Simulation summary

Compound, System, Functional, Remark, "Si 2p3/2 binding energy (referenced to the vacuum level of the adsorbate-free surface, calibrated to one measured line) [eV]", Si 2p3/2 BE shift from the substrate signal [eV]
"Si(100)-(2×1), with one OH and one H on each dimer, and every OH on the same side of the row", "surface Si atom (bonded to O and 2 Si, and to F of the adsorbate; 1.5 Å below the adsorbate-free surface's top heavy atom) beside reacted hexafluorobutadiene (split into C4F5 (on Si) and F (on Si)), coverage 0.85 per nm²", HSE06 ΔSCF on r2SCAN+rVV10 geometries, "its lab check passed, but had no case like this; other products may be lower", 105.65, 1.97